Calculated properties

Q: What does transition-state theory on r²SCAN+rVV10 give for methoxo(methyl)bis(methylcyclopentadienyl)hafnium adsorbed on a full inhibitor layer of butanethiol (bound by BuSH → C4H9S* + ½ H2; 5.7 per nm²), less one molecule per cell, on clean ruthenium (0001) surface (at a gas pressure of 10 Pa, in a 1.57 nm² simulation cell) (remark: not checked against measurements; with estimated vibrations)?
A: The log10 of the equilibrium fractional coverage by the intact molecule at 250 °C, ignoring reactions is -8.3.

Q: What does PBE0-D3(BJ)/SMD//B3LYP-D4 give for the aqueous reaction Si(NHSiH3)2(OH)-OSiH3 + H3O⁺ (acid hydrolysis of the Si-O bond, silicon oxynitride cluster model) (1 M etchant, 3 more waters treated explicitly, associative channel) (remark: this method missed its lab check; the change with temperature is unreliable)?
A: The common logarithm of the transition-state theory (TST) rate per bond per second in 1 molar etchant at 80 °C is 1.2 and the common logarithm of the transition-state theory (TST) rate per bond per second in 1 molar etchant at 160 °C is 1.3.

Q: What does LDA give for polar o-phase (Pca21) HfO2 containing uncompensated O vacancies at a site concentration of 3.12% (Hf32O62 simulation cell under stress-free conditions, homogeneous 180° switching with the roles of the ferroelectric and spacer layers reversed) (remark: not checked against measurements)?
A: The relative energy of the reversed state (initial state = 0, dopants not redistributed) is 11.9 meV per formula unit and the P_s along c (ΔP/2) is 57.9 μC cm⁻².

Q: What does LAK on r²SCAN geometries give for a Zn atom (bonded to 4 O at 1.87 to 2.01 Å) in indium zinc oxide (amorphous, 1 In per 5 Zn) (sample 1, generated by quenching, no defect introduced) (remark: such values missed their lab check; a learned potential made the glass)?
A: The ⁶⁷Zn C_Q is -19.7 MHz.

Task: estimate the r²SCAN on r²SCAN+rVV10 geometries result for a C atom (in a molecule with no bond to the surface; bonded to 3 H and Si; one of 3 alike) of intact adsorbed SiMe3(OEt) on (101) face of alpha-cristobalite SiO2 carrying 4.9 hydroxyls per square nanometre as single silanols (0.61 nm⁻² coverage).
Answer: Bader atomic charge q(C) in the electronic ground state -0.77 e, Bader atomic charge q(C) in the core-hole final state, hole charge counted -1.44 e, increase in the adsorbate's Bader electron population with the core hole (an overestimate of the charge transfer) 0.04 and spread of the C 1s initial-state shifts across like atoms (highest minus lowest) 0.19 eV

Q: What does DD-r²SCAN give for Bi(In) in bixbyite In2O3 in Ia-3 (In site in a shell of 6 O, mean radius 2.19 Å, charge states +2 and +1 with net moments of 0 μB and 1 μB respectively, the +2 state being metastable) (remark: from an extrapolated curve; such barriers missed their lab check, and real ones can be far lower)?
A: The height of the crossing point above the initial-state minimum in the configuration coordinate diagram, electron capture at q = +2 is 0.04 eV and the activation barrier for capture of an electron at charge +2, Marcus model is 0.03 eV.

Task: estimate the r²SCAN+rVV10 result for Sc-substituted wurtzite AlN (50% cation-site substitution) ((0001) film, -1% biaxial strain, one Al24Sc24N48 SQS) (remark: this method missed its lab check).
Answer: ε_∞ perpendicular to c 5.32 and ε_∞ parallel to c 5.64

Q: What does r²SCAN + harmonic transition-state theory give for a missing oxygen atom near the interface of o-HfO2(100) on a-SiO2 (0.3 Å into the orthorhombic HfO2 from interface 1, total charge +1, reaction: H in the O vacancy → the vacancy + H on a nearby anion) (remark: one path at one site in one model; only H's modes are counted; no tunnelling; not checked against measurements)?
A: The hydrogen/deuterium rate ratio of the forward reaction at 125 °C is 2.7, the hydrogen/deuterium rate ratio of the forward reaction at 400 °C is 1.9, the kinetic isotope effect on the reverse rate constant, k_H/k_D, at 125 °C is 4.8 and the kinetic isotope effect on the reverse rate constant, k_H/k_D, at 400 °C is 2.7.

Task: estimate the HSE06 ΔSCF result for an N atom (bonded to 4 Si at 1.80 to 2.03 Å; 2.0 Å from the defect's centre; 5.5 Å into the amorphous Si3N4 from the interface) at a Si dangling bond (backed by three N) (charge +1; 6.4 Å into the amorphous Si3N4 from the interface) in a stack of SiO2-on-Si3N4 structure (model no. 2) (remark: atoms' shifts narrowly missed their lab check; one small model of the interface).
Answer: N 1s core-electron binding energy shift (ΔCEBE), zeroed at the interior average of the amorphous Si3N4 film without the defect 2.08 eV

Task: estimate the rev-vdW-DF2 result for RuCl(CO)* → RuCl* + CO* on C-precovered, Al-terminated RuAl(100) (5.6 C/nm²) (cell cross-section 1.07 nm^2) (remark: the barrier may be too high, as the path starts above the reactants' lowest state; the surface itself rearranges; the layer rearranges into a higher form than its reference, and a lower one may exist; the barrier may be too low, as DFT didn't follow the whole path).
Answer: d_TS(Ru-C), breaking bond 2.69 Å, rigid-slab imaginary frequency at the first-order saddle point, given as a positive number 106 1/cm, net Bader charge on the adsorbate in the activated complex -2.66 e and zero-point vibrational energy correction to the forward reaction barrier -0.04 eV

Q: What does GGA-PBEsol give for the rutile phase of TiO2 (coherent (001) epilayer on MoO2 substrate, SG I-4) (remark: not checked against measurements)?
A: The lowest optical phonon frequency ω(Γ) for the 24-atom cell with no LO-TO correction is 96 1/cm and the maximum zone-center optical frequency ω_max for the 24-atom cell excluding LO-TO splitting is 765 1/cm.

Task: estimate the DD-r²SCAN result for the H(i)-P(Si) complex in beta-N4Si3 (net magnetization 0 μB (q = 0), 1 μB (q = -1)) (remark: it has rearranged away from the named sites; one charge is never the lowest (negative U); such values missed their lab check).
Answer: emission linewidth at 0 K for hole capture by the -1 charge state 0.63 eV